Computed values

crystal  case  theory  remark  Bader charge of Hf (ground state) [e]  Bader charge of Hf (with the core hole, counting its charge) [e]
bare monoclinic-phase HfO2 (-111) substrate  surface Hf atom (bonded to 6 O, and to N of the adsorbate; 1.2 Å below the adsorbate-free surface's top heavy atom) beside reacted SiH2(NHtBu)2 (split into C4H12NSi (on Hf and O) and C4H10N (on Hf)), areal coverage of 0.76 per square nanometer  r2SCAN on r2SCAN+rVV10 geometries  other products may be lower  2.60  2.71